formula & space group & system & functional & result \\
\hline
tetragonal In$_{2}$NAs & P$\bar{4}$m2 & -2.4% (001) biaxial strain & HSE & density of electronic states g(E) within roughly 0.2 eV on either side of the Fermi level 0.161 states/eV per atom; average Fermi velocity 3.093 10⁵ m/s \\
LuZrN2 & R-3m & - & optB86b-vdW & density of electronic states g(E) within roughly 0.2 eV on either side of the Fermi level 0.239 states/eV per atom; average Fermi velocity 8.184 10⁵ m/s \\
hexagonal CaRhAl & P$\bar{6}$2m & - & DFT-LDA & density of electronic states g(E) within roughly 0.2 eV on either side of the Fermi level 0.409 states/eV per atom \\
rock-salt indium monoarsenide & Fm$\bar{3}$m & uniaxial strain ε = -4.5% along [110] & DFT-LDA & density of electronic states g(E) within roughly 0.2 eV on either side of the Fermi level 0.547 states/eV per atom; average Fermi velocity 8.432 10⁵ m/s \\